LDA predicts that perovskite-structured LaLuO<sub>3</sub> (single-domain Pnma phase at 0 K, lattice fixed at its stress-free parameters, a ≤ b ≤ c in pseudocubic notation) has a static relative permittivity ε<sub>r</sub> (lowest principal value) of 25.2, an intermediate principal static dielectric constant of 28.5 and a largest eigenvalue of the static dielectric tensor of 33.7.

r²SCAN+rVV10 with PBEsol's Born charges and ε∞ predicts that an anatase cell of 8 TiO<sub>2</sub> units with 1 of its titanium atoms replaced by silicon ((001)-oriented film under -2% biaxial strain, space group P-42m, axes of the ideal anatase cell with a ≤ b, single domain, 0 K, constant strain) (remark: this method missed its lab check; its symmetry isn't settled) has a static relative permittivity ε<sub>r</sub> (lowest principal value) of 25.6, an intermediate principal static dielectric constant of 31.8 and a largest eigenvalue of the static dielectric tensor of 31.8.

r²SCAN+rVV10 with PBEsol's Born charges and ε∞ predicts that the anatase phase of TiO<sub>2</sub> ((112)-oriented film under -2% biaxial strain, space group C2/c, axes of the ideal anatase cell with a ≤ b, single domain, 0 K, constant strain) (remark: this method missed its lab check) has a static relative permittivity ε<sub>r</sub> (lowest principal value) of 25.8, an intermediate principal static dielectric constant of 49.3 and a largest eigenvalue of the static dielectric tensor of 57.9.

r²SCAN+rVV10 with PBEsol's Born charges and ε∞ gives anatase TiO<sub>2</sub>:Ba (1 Ba replacing Ti, 1 O vacancy, 12-formula-unit cell) (lowest-energy arrangement identified, zero stress, space group P1, ideal anatase setting with a ≤ b, monodomain, clamped (constant-strain) response at 0 K) (remark: this method missed its lab check; the anatase cell is partly reconstructed) a static relative permittivity ε<sub>r</sub> (lowest principal value) of 26.9, an intermediate principal static dielectric constant of 42.0 and a largest eigenvalue of the static dielectric tensor of 45.0.